First-principles data

DFT-PBEsol run on otherwise H-covered Si(110), band of the bend of SiH bonded to three Si (8 modes per cell) beside the reacting site before the step SiCl4(g) → SiCl3* + Cl* (at two bonded surface atoms (bare Si and bare Si)), 1.3 nm² cell (remark: not checked against measurements) finished: IR intensity per cell with the field normal to the surface = 3.3 km/mol